1. Nb$_6$Ti$_3$Se (Cmcm): r2SCAN D$_{calc}$ 7.40 g/cm³, energy above the convex hull of competing phases 43 meV per atom, cohesive energy 5.75 eV/atom, DOS at E$_F$ 1.11 per eV per atom
2. AuLaSb$_2$ (P4/nmm): r2SCAN D$_{calc}$ 9.08 g/cm³, energy above the convex hull of competing phases 38 meV per atom, cohesive energy 3.98 eV/atom, DOS at E$_F$ 0.26 per eV per atom
3. Y2Mn2Co15 (R-3m): r2SCAN D$_{calc}$ 7.95 g/cm³, cohesive energy 4.61 eV/atom, DOS at E$_F$ 0.58 per eV per atom
4. Pa2Mo2O11 (P-1): r2SCAN D$_{calc}$ 6.23 g/cm³, cohesive energy 6.57 eV/atom
5. FeCdO$_3$ (P$\bar{1}$): r2SCAN+U D$_{calc}$ 6.18 g/cm³
6. NaLaS2 (R3m): r2SCAN+rVV10 D$_{calc}$ 3.59 g/cm³, energy above the convex hull of competing phases 70 meV per atom, cohesive energy 4.94 eV/atom
7. IrNaKO$_4$ (C2/c): r2SCAN+rVV10 D$_{calc}$ 5.19 g/cm³, cohesive energy 4.27 eV/atom
8. FeB (iron monoboride) (Pm$\bar{3}$m): PBE D$_{calc}$ 7.22 g/cm³, energy above the convex hull of competing phases 284 meV per atom, cohesive energy 5.68 eV/atom, DOS at E$_F$ 0.86 per eV per atom; vs observed: FeB (orthorhombic, Pnma): density = 6.73 g/cm³ (theoretical density)